DFT results

compound	space group	case	theory	nearest-neighbour distance dNN of Zn (neighbour: P), charge -1 [Å]	displacement of Zn from the lattice site in charge state -1 [Å]
cubic AlGa₃P₄	No. 215	Zn_Ga, chemically ordered alloy	r²SCAN	2.36	0.01